Calculated properties

- aminated (001) surface of monoclinic HfO₂ with bridging NH₂ and OH densities of 3.8 and 3.8 nm⁻², respectively, reaction N-H* + Ru(EtCp)2 → N-Ru(EtCp)* + EtCpH (Ru(EtCp)2 = bis(ethylcyclopentadienyl)ruthenium), supercell area of 1.06 nm²: optB88-vdW//r2SCAN+rVV10 (remark: r2SCAN+rVV10 missed its lab check on barriers; the slab has a lower form) transition-state level, with the zero of energy at the separated reactants 1.36 eV
- clean TiN(100), reaction [C8H17S]* + Mo(CO)6 → [C8H17S]Mo(CO)5* + CO at a full inhibitor layer of 1-octanethiol (bound by OctSH → C8H17S* + ½ H2; 5.6 per nm²), less one molecule per cell,, A = 1.78 nm², P = 10 Pa: transition-state theory on r2SCAN+rVV10 (remark: not checked against measurements; from a constrained structure, not a true saddle; the reference layer relaxed to a lower form; with estimated vibrations) log10 of the reactive sticking probability at 250 °C -31.9
- amorphous MoO3 with 4.1 OH per nm² (a model of molybdenum's native oxide), reaction O-[C3H9Si]* + MoCl5 → O-MoCl4* + [C3H9Si]Cl at a full inhibitor layer of (dimethylamino)trimethylsilane (bound by SiMe3(NMe2) + H* → SiC3H9* + C2H7N; 2.7 per nm²), 1.46 nm² cell, gas at 10 Pa: transition-state theory on rev-vdW-DF2//r2SCAN+rVV10 (remark: not checked against measurements; an unconfirmed saddle; one patch of a glass that a learned potential made; with estimated vibrations) base-10 logarithm of the unimolecular rate constant from the adsorbed state in s⁻¹ at 400 °C -7.6
- bare Ru(0001) surface, reaction [C7H5O2]* + Ru(EtCp)2 → EtCp* + [C7H5O2]Ru(EtCp)* (Ru(EtCp)2 = bis(ethylcyclopentadienyl)ruthenium) at a full inhibitor layer of benzoic acid (bound by PhCOOH → C7H5O2* + ½ H2; 1.9 per nm²), supercell area of 1.57 nm²: optB88-vdW//r2SCAN+rVV10 (remark: not checked against measurements; from a constrained structure, not a true saddle; its electronic state is in doubt) transition-state level, with the zero of energy at the separated reactants 3.38 eV, activation barrier from the adsorbed state 4.50 eV
- bare Mo(110), MoCl5 adsorbed on a full inhibitor layer of CF3C2H4SH (bound by CF3C2H4SH → C3H4SF3* + ½ H2; 5.9 per nm²), 1.54 nm² cell: r2SCAN+rVV10 (remark: not checked against measurements) molecular adsorption energy (negative if bound) -0.51 eV
- bare Cu(111) surface, reaction [C3H3N2]* + Ru(tmm)(CO)3 → [C3H3N2]Ru(tmm)(CO)2* + CO (Ru(tmm)(CO)3 = tricarbonyl(trimethylenemethane)ruthenium) at a full inhibitor layer of imidazole (bound by imidazole → C3H3N2* + ½ H2; 6.1 per nm²), less one molecule per cell,, A = 1.48 nm², P = 10 Pa: transition-state theory on optB88-vdW//r2SCAN+rVV10 (remark: not checked against measurements; the separated products may be too high; with estimated vibrations) k_B T² d ln k_des/dT for the gaseous product at 250 °C 0.75 eV, lg(k_des/s⁻¹) for gaseous product desorption, T = 250 °C 7.2
- bare W(110), H2 adsorbed on a full inhibitor layer of N,N-dimethylaniline (bound by PhNMe2 → C8H10N* + ½ H2; 2.0 per nm²), 1.48 nm² cell: optB88-vdW//r2SCAN+rVV10 (remark: r2SCAN+rVV10 missed its lab check on layers' densities and losses) molecular adsorption energy (negative if bound) -0.09 eV
- α-cristobalite SiO₂(101) slab with 4.9 Si-H terminations per nm² of surface, bis(ethylbenzene)molybdenum adsorbed, supercell area of 1.63 nm²: transition-state theory on HSE06-D3(BJ)//r2SCAN+rVV10 (remark: not checked against measurements) log10[k_des,mol (s⁻¹)] at 150 °C 10.3, log10[k_des,mol (s⁻¹)] at 250 °C 11.8, log10[k_des,mol (s⁻¹)] at 350 °C 12.8
- amorphous Si3N4 with 4.3 NH2 and 4.3 NH per nm², tricarbonyl(trimethylenemethane)ruthenium adsorbed on a full inhibitor layer of phenol (bound by phenol → C6H5O* + H*; 1.7 per nm²), less one molecule per cell,, 1.16 nm² cell: optB88-vdW//r2SCAN+rVV10 (remark: not checked against measurements; one patch of a glass that a learned potential made; the slab has a lower form) molecular adsorption energy (negative if bound) -0.93 eV
- uncovered cubic TaN(100) in a distorted form, reaction RuCpEt(CO)2 → RuC9H10O2* (in which its C bonds to the surface's N; RuCpEt(CO)2 = dicarbonyl(cyclopentadienyl)(ethyl)ruthenium), A = 1.54 nm², P = 10 Pa: transition-state theory on optB88-vdW//r2SCAN+rVV10 (remark: r2SCAN+rVV10 missed its lab check on sticking probabilities; a structure isn't fully relaxed; its electronic state is in doubt; the ideal slab's distortion is peculiar to this cell; the product can fall back, so it assumes a further step that takes 1 s; with estimated vibrations) log10 of the net turnover frequency in s⁻¹ at 150 °C, neglecting competing reactions -1.8, log10 of the net turnover frequency in s⁻¹ at 250 °C, neglecting competing reactions -1.4, log10 of the net turnover frequency in s⁻¹ at 350 °C, neglecting competing reactions -1.2, log10 of the net turnover frequency in s⁻¹ at 450 °C, neglecting competing reactions -1.0
- bare Pt(111), reaction MoO2Cl2 → MoO2Cl* + Cl* at a full inhibitor layer of pyridine (bound by pyridine → C5H4N* + ½ H2; 4.2 per nm²), less one molecule per cell,, 1.67 nm² cell, gas at 10 Pa: transition-state theory on optB88-vdW//r2SCAN+rVV10 (remark: not checked against measurements; with estimated vibrations) E_a(from adsorbed state, 400 °C) in the Arrhenius rate law 0.12 eV, base-10 logarithm of the unimolecular rate constant from the adsorbed state in s⁻¹ at 400 °C 12.3, log10 of the reverse rate constant in s⁻¹ at 400 °C 12.5, lg(r_f / s⁻¹) per site, reverse reaction excluded, T = 400 °C 4.2
- bare CoSi2(111), ending in a Si-Co-Si trilayer, reaction [C6H6N]* + MoCl5 → Cl* + [C6H6N]MoCl4 at a full inhibitor layer of aniline (bound by aniline → C6H6N* + H*; 3.6 per nm²), 1.10 nm² cell, gas at 10 Pa: transition-state theory on r2SCAN+rVV10 (remark: not checked against measurements; an unconfirmed saddle; the adsorbed precursor is ionized, so this holds only at about one per cell; with estimated vibrations) log10 of the net turnover frequency in s⁻¹ at 250 °C, neglecting competing reactions -7.1, log10 of the net turnover frequency in s⁻¹ at 400 °C, neglecting competing reactions -6.0, log10 of the net turnover frequency in s⁻¹ at 550 °C, neglecting competing reactions -5.2